{"compound": "zinc-blende gallium antimonide", "space_group": "F-43m, cubic", "system": "interstitial P", "method": "r2SCAN+rVV10", "distance from the P atom to its nearest neighbour, Ga (charge +1) [Å]": 2.25, "distance from the P atom to its nearest neighbour, Ga (charge 0) [Å]": 2.28, "distance from the P atom to its nearest neighbour, Ga (charge -1) [Å]": 2.23}